According to r2SCAN, a substitutional N dopant paired with an interstitial F atom in c-silicon (charge 0, C1 but nearly Cs symmetry, atom: the defect's F, with 1 Si as neighbours) has an on-site IFC along the stiffest principal axis (rest of the lattice fixed) of 34.0 eV/Å², an on-site force constant along the intermediate principal axis (all other atoms fixed) of 0.95 eV/Å² and a minimum principal value of the onsite force-constant tensor Φii (all other atoms clamped) of 0.77 eV/Å².